Formula, Case, Theory, Remark, Result
SiI2⁺ + Br + 2e⁻ channel in electron ionization of gaseous SiBrI2, -, CCSD(T)//ωB97X-D3(BJ), not checked against measurements, thermochemical threshold energy at 0 K 10.88 eV
gaseous Sn(allyl)Me3, name: (allyl)trimethyltin, ωB97M-V//ωB97X-D3(BJ), not checked against measurements, vertical ionization energy 8.41 eV; adiabatic ionization energy 7.59 eV